We ran TM on Ge on the Al site (site 2 of 2) in intermetallic MnFeAl2 [I-4m2, tetragonal] (1 in 18) (remark: doubtful: it includes the strain energy of another functional's geometry) and found that its ΔE_sub is -0.05 eV.
When Cu on the Zn site in intermetallic Mg6IrZn [I4/mmm, tetragonal] (1 in 9) is calculated with r2SCAN+rVV10+SOC (remark: doubtful: it includes the strain energy of another functional's geometry), the ΔE_sub is 0.02 eV.
We ran LDA on Ti on the Mg site (site 2 of 2) in beta-MgMoO4 (1 in 4) (remark: doubtful: it includes the strain energy of another functional's geometry) and found that its ΔE_sub is 0.72 eV.
When Te substituting for Se in 1T-VSe2 [P-3m1] (1 in 18) is calculated with rVV10, the ΔE_sub is 0.61 eV.
When Co on the Pd site in intermetallic Y3Pd2Sn3 [P31m, trigonal] (1 in 6) is calculated with HSE06, the ΔE_sub is 2.39 eV.
When Si on the O site (site 4 of 4) in monoclinic LaTaO4 [P2_1/c, monoclinic] (1 in 16) is calculated with PBEsol, the ΔE_sub is 7.59 eV.
We ran LDA on Sn on the I site (site 1 of 2) in RbAuI4O12 [C2, monoclinic] (1 in 8) (remark: doubtful: it includes the strain energy of another functional's geometry) and found that its ΔE_sub is -1.73 eV.
When Sr on the Ce site in intermetallic CeNi2Al3 [P6/mmm, hexagonal] (1 in 6) is calculated with HSE06 (remark: doubtful: it includes the strain energy of another functional's geometry), the ΔE_sub is 1.83 eV.
When Ag on the Mg site in intermetallic Sr4Mg3 [Cmmm, orthorhombic] (1 in 12) is calculated with vdW-DF-C09 (remark: doubtful: it includes the strain energy of another functional's geometry), the ΔE_sub is 0.16 eV.
We ran PBEsol on Rh substituting for Ir in CrFe4Ir [F-43m] (1 in 4) (remark: doubtful) and found that its ΔE_sub is 0.22 eV.
We ran PET-OMat-S (machine-learned potential) on Fe on the Mn site (next to 12 Ni) in intermetallic Mn2CoNi5 [P4/mmm, tetragonal] (1 in 8) and found that its ΔE_sub is 0.09 eV.
We ran BEEF-vdW on Ba on the La site in intermetallic LaNi2In [P6_3/mmc, hexagonal] (1 in 8) (remark: doubtful: it includes the strain energy of another functional's geometry) and found that its ΔE_sub is 1.15 eV.